Calculated properties

Q: What does ωB97M-V//ωB97X-D3(BJ) give for gaseous Ru(OMe) (name: methoxoruthenium)?
A: The Ru 4d contribution to the hole orbital after ionisation without geometry relaxation is 88 %, the Ru 5s contribution to the hole orbital after ionisation without geometry relaxation is 6 % and the r<sub>rms</sub> (ionized orbital, vertical ionization) is 1.2 Å.

Q: What does ωB97M-V//ωB97X-D3(BJ) give for gaseous RuH2(PF3)3 (name: dihydridotris(trifluorophosphine)ruthenium)?
A: The Ru 4d contribution to the hole orbital after ionisation without geometry relaxation is 91 % and the r<sub>rms</sub> (ionized orbital, vertical ionization) is 1.2 Å.

Q: What does ωB97M-V//ωB97X-D3(BJ) give for gaseous RuCp(SiH3)(CO)2 (name: dicarbonyl(cyclopentadienyl)(silyl)ruthenium)?
A: The Ru 4d contribution to the hole orbital after ionisation without geometry relaxation is 38 %, the C 2p contribution to the hole orbital after ionisation without geometry relaxation is 36 %, the O 2p contribution to the hole orbital after ionisation without geometry relaxation is 12 %, the Si 3p contribution to the hole orbital after ionisation without geometry relaxation is 8 % and the r<sub>rms</sub> (ionized orbital, vertical ionization) is 2.0 Å.

Task: estimate the ωB97M-V//ωB97X-D3(BJ) result for gaseous Ru(CO)2(NH3) (name: amminedicarbonylruthenium).
Answer: Ru 4d contribution to the hole orbital after ionisation without geometry relaxation 78 %, Ru 5s contribution to the hole orbital after ionisation without geometry relaxation 18 % and r<sub>rms</sub> (ionized orbital, vertical ionization) 1.3 Å

Task: estimate the ωB97M-V//ωB97X-D3(BJ) result for gaseous RuO2Br (name: bromodioxoruthenium).
Answer: Ru 4d contribution to the hole orbital after ionisation without geometry relaxation 64 %, O 2p contribution to the hole orbital after ionisation without geometry relaxation 20 %, Ru 5s contribution to the hole orbital after ionisation without geometry relaxation 10 %, Br 4p contribution to the hole orbital after ionisation without geometry relaxation 4 % and r<sub>rms</sub> (ionized orbital, vertical ionization) 1.3 Å